Simulation summary

In2GaAlN4 in P-42m, Sn substituting for Ga, 1 in 4 by r2SCAN (remark: doubtful) → substitution energy E_sub 1.96 eV
KTlO2 in R-3m, H substituting for O, 1 in 26 by HLE16 → computed maximum gap around the Fermi energy 1.915 eV, computed E_LUMO − E_HOMO 0.000 eV
InLa₂Pt₂ in P4/mbm, (100) surface plane, 11.8-Å-thick slab by PBEsol (remark: doubtful) → density of states within about 0.2 eV of the Fermi energy 0.682 states/eV per atom
BaO₆RhSb in P312 by SOGGA → largest atomic spin magnetic moment 1.021 μ_B
AgGa₃Sr₂ in Fmmm by vdW-DF-C09 → density of states within about 0.4 eV of the Fermi energy 0.581 states/eV per atom
MnAuZn2 in I-4m2 by r2SCAN → net magnetization 1.00 μB/atom
AlBr₁₂In₃ in C2 by rev-vdW-DF2 → m_e* 0.38 m_0
NiNb2S4Se2, Sb substituting for S (next to 3 Nb) in a sheet, 1 in 12 by HSE06 → substitution energy E_sub 1.93 eV
CuHf₃ in P4/mmm, (110) surface plane, 4.4-Å-thick slab by rVV10 (remark: doubtful: it includes the strain energy of another functional's geometry) → surface energy γ 1.84 J/m^2
PPdSr in P6₃/mmc, As substituting for P, 1 of 8 replaced by optB88-vdW (remark: doubtful: it includes the strain energy of another functional's geometry) → substitution energy E_sub 0.20 eV
Ir₂La₅Zn₅, (100)-oriented film, thickness t ≈ 12 Å (ordered-cell indices), Sc substitution at the outermost La sites by PBEsol → mean nearest-neighbour (NN) spacing 2.662 Å, z_max − z_min of the atomic positions 10.41 Å, separation between a replacement atom and the closest atom in the rest of the thin film 2.603 Å
Cu₂In₂S₂SeTe in P1 by LDA (remark: doubtful: it includes the strain energy of another functional's geometry) → formation enthalpy -0.43 eV per atom
GeO₅SnSr in C2/c, Pb substituting for Sn, 1 of 4 replaced by PBEsol → computed maximum gap around the Fermi energy 2.140 eV, computed E_LUMO − E_HOMO 2.140 eV
BrCoTe in Cm by DD-PBE0 → computed maximum gap around the Fermi energy 1.285 eV, computed E_LUMO − E_HOMO 1.285 eV
Ni₂Si₂TaTi in Amm2, neutral Ti vacancy, 24-site supercell by HSEsol → density of states within about 0.4 eV of the Fermi energy 0.475 states/eV per atom
Hf₂Se₆Ta in C2/m, 2D sheet, 2-layer stack by LDA → density of states within about 0.2 eV of the Fermi energy 0.330 states/eV per atom
Ga₂Gd in P6/mmm by HSE06 → density of states within about 0.2 eV of the Fermi energy 0.323 states/eV per atom, spin polarization near the Fermi level -7.21 %, largest atomic spin magnetic moment 7.186 μ_B
Al2O3 in C2/c, (110) surface, 9.3 Å film by sX-LDA → computed minimum direct band gap 5.191 eV [measured: bulk Al2O3 (sapphire, R-3c): band gap 9.0 eV (300 K)]
Al₄Cd₃Ir₄MgRh₄ in P4̄3m by r2SCAN (remark: doubtful) → density of states within about 0.4 eV of the Fermi energy 0.328 states/eV per atom
Hf₂Mg₂Pt₃ in R3̄m, Zr substituting for Hf, 1 of 8 replaced by MS-B86bl (remark: doubtful: it includes the strain energy of another functional's geometry) → substitution energy E_sub 0.09 eV
CaO₆PdTe in P312 by HISS → computed band gap 4.57 eV
AlBiO₆Sr₂ in I4/m, neutral O vacancy (6-fold site), 30-site supercell by HSE06 → computed maximum gap around the Fermi energy 0.966 eV, computed E_LUMO − E_HOMO 0.905 eV
CaPb₂S₄Sn in P2/m by MACE-MPA-0 (machine-learned potential) → VRH shear modulus G 25.94 GPa, Young's modulus (Voigt–Reuss–Hill average) 66.87 GPa, largest normal-mode wavenumber at the simulation cell's Brillouin-zone center 237.1 cm^-1, VRH Poisson's ratio 0.289, longitudinal wave speed c_L in a polycrystal 3.947 km/s, v_t (polycrystal) 2.150 km/s
AlCu₄Sc in F4̄3m, Ga substituting for Al, 1 of 4 replaced by GAM → density of states within about 0.4 eV of the Fermi energy 0.302 states/eV per atom
Ag₁₄GaSn in Amm2, neutral Ag self-interstitial, supercell size: 32 atoms, reference: pure elements by r²SCAN+D3(BJ)-ATM (remark: doubtful: it includes the strain energy of another functional's geometry) → E_form 1.64 eV
AuCuMg₄Rh₂ in R3̄m, In substituting for Mg (14-fold site), 1 of 16 replaced by HSE06 (remark: doubtful: it includes the strain energy of another functional's geometry) → substitution energy E_sub -0.04 eV
HfTiSi2O8 in Immm, (001) surface, 9.6 Å film by HSE06 → surface energy γ 1.32 J/m^2
CdSe in R3m, neutral interstitial Li, 24-atom supercell, Se-rich conditions by PBEsol → E_form -0.19 eV
BaGa₂Ge₂ in I4/mmm, (100) surface plane, 17.8-Å-thick slab by r2SCAN → computed band gap 0.00 eV
NaCu3Hg2Ge2S8 in C2 by TASK → m_e* 0.19 m_0
AgMo₃ in Cmmm by r2SCAN → density of states within about 0.2 eV of the Fermi energy 0.634 states/eV per atom, average Fermi velocity 5.976 10⁵ m/s
Ir2Rh in Immm, (001) surface, 8.1 Å film by v2-sregTM → WF 4.85 eV